| crystal | symmetry | case | functional | remark | result |
|---|---|---|---|---|---|
| amorphous GaZnO_x (Ga/Zn = 1/1) | - | O atom (bonded to 2 Ga and 1 Zn; 1.53 Å from the defect) at interstitial H (charge +1; as a hydroxyl; nearest metals Zn at 2.3 Å, Ga at 2.3 Å, Zn at 2.4 Å, Ga at 2.6 Å and Ga at 2.6 Å) | HSE06 on r2SCAN geometries | such values missed their lab check; a learned potential made the glass | C_Q(¹⁷O) 3.67 MHz |
| gaseous As(NEt2)2(OH) | - | name: bis(diethylamino)(hydroxy)arsine | B2GP-PLYP-D3(BJ)//ωB97X-D3(BJ) | not checked against measurements | VIE 7.70 eV; adiabatic IE 7.18 eV |
| fluorite CaF2 | - | La-for-Ca substitution (La_Ca), spin state with total moment 0 μB for defect charge -1 and 1 μB for defect charge -2 | DD-r2SCAN | - | mass-weighted structural difference ΔQ = (Σ mi ΔR_i²)^½ between charge states -1 and -2 1.59 amu^½ Å; maximum displacement of any atom between the q = -1 and q = -2 geometries 0.09 angstrom |
| diffusion of the interstitial O along the Σ5 (310)[001] symmetric tilt grain boundary in fluorite NiSi2 | - | - | RPBE | not checked against measurements | migration activation energy Ea,m parallel to [001] 1.33 eV; migration activation energy Ea,m parallel to [1-30] 1.78 eV; lowest activation energy for migration along the boundary minus that in the bulk 0.49 eV; migration barrier in the easiest direction minus the bulk's, plus the segregation energy -1.05 eV |
| amorphous Al2O3 with 7.2 F per nm² | - | ligand transfer F* + CCl4 → Cl* + CFCl3, which hands Cl to a top Al atom (originally bonded to 2 O and 2 F), 1.11 nm² cell | RPBE//r2SCAN+rVV10 | not checked against measurements; one patch of a glass that a learned potential made; the surface is metastable, as it has a lower form | energy of adsorption before the reaction step (negative if bound) 0.18 eV; net reaction energy including product desorption, relative to the separated reactants 0.07 eV; final-state energy before desorption, relative to the separated reactants 0.32 eV; desorption energy of the product molecule -0.25 eV |
| 3C-SiC | F-43m | B on Si's site next to C on Si's site, 3C polytype, charge +1, Cs symmetry, local vibrational mode: the 3rd highest of 6, mostly of atoms other than the defect's C and B, in a phonon gap | PBEsol at r2SCAN's lattice | its lab check passed, but had no case like this; the structure may be metastable in r2SCAN | harmonic frequency 680 cm^-1 |
| gas-phase reaction Hf(CH3O)2Cl2 + CH3OH → Hf(CH3O)3Cl + HCl | - | - | transition-state theory with Eckart tunneling on PW6B95-D3(BJ)//ωB97X-D3(BJ) | the same calculation in ωB97M-V missed its lab check on rates | log10 of the bimolecular rate constant in cm³/(molecule·s) at 100 °C (high-pressure limit) -16.7; log10 of the bimolecular rate constant in cm³/(molecule·s) at 200 °C (high-pressure limit) -16.3; log10 of the bimolecular rate constant in cm³/(molecule·s) at 300 °C (high-pressure limit) -15.9; log10 of the bimolecular rate constant in cm³/(molecule·s) at 400 °C (high-pressure limit) -15.7 |
| HF2⁻-mediated Sn–O bond scission in the SnO2 model cluster Sn(OH)3-OSn(OH)3 in water | - | 1 M etchant, no further explicit water, pathway beginning with the metal binding the incoming group | r2SCAN-D4/SMD//B3LYP-D4 | this method missed its lab check; the metal has fewer neighbors than in many solids, so may react far more easily than its film; the metal may hold too few waters; with so few waters the barrier may be far off; ωB97M-V's barriers on metals are below measured ones; forms with a further bridge, which can be much lower, were left out | effective activation Gibbs energy at 25 °C (maximum rise above the lowest preceding minimum, reactants included) 42.1 kJ mol⁻¹; log10 of the pseudo-first-order Eyring rate constant per bond in s⁻¹ at 25 °C and 1 mol/L etchant 5.4 |